DFT results

trigonal Zr3TiSSe7 (space group P3m1)
functional: rVV10
cell volume per atom: 24.8 A^3/atom

orthorhombic Al4PtNiRh2 (space group Amm2), at 10 GPa
functional: r²SCAN
cell length a: 4.218 Å
unit-cell edge length b: 5.646 Å
unit cell dimension c: 8.501 Å
ρ: 9.309 g/cm^3
mean distance to the closest neighbouring atom: 2.507 Å
average nearest-neighbor distance at the 14-coordinate Pt site: 2.728 Å

ScAg3As2O8 (space group C2/m), +2.4% biaxial strain in the (100) plane
functional: r²SCAN
remark: doubtful
directional harmonic mean hole mass ⟨1/mh*⟩⁻¹: 3.676 m_0

tetragonal silver gallium ditelluride (space group I-42d), +1.5% biaxial strain in the (001) plane, other dimensions held
functional: MS-PBEl
directional harmonic mean hole mass ⟨1/mh*⟩⁻¹: 0.108 m_0

monoclinic AuV (space group P21/m)
functional: PBEsol
Hill shear modulus: 29.15 GPa
isotropic Young's modulus in the Voigt–Reuss–Hill (VRH) scheme: 83.08 GPa
Poisson's ratio from the Hill-averaged bulk and shear moduli: 0.425
isotropic aggregate VP: 4.079 km/s
transverse elastic wave velocity in the polycrystal: 1.473 km/s
θD from elastic constants: 200.6 K

CH4N2Se (space group P4/nmm)
functional: r²SCAN+D3(BJ)
directional harmonic mean hole mass ⟨1/mh*⟩⁻¹: 1.668 m_0

monoclinic ordered Sb2S0.5Se2.5 (space group C2/m)
functional: r²SCAN
cell length a: 18.40 Å
unit-cell edge length b: 4.050 Å
unit cell dimension c: 7.961 Å
ρ: 5.208 g/cm^3
mean distance to the closest neighbouring atom: 2.651 Å
β (conventional cell): 100.8 deg

HfSeS (space group P-3m1)
functional: HSE06+D3(BJ)
calculated direct gap Eg,dir: 1.823 eV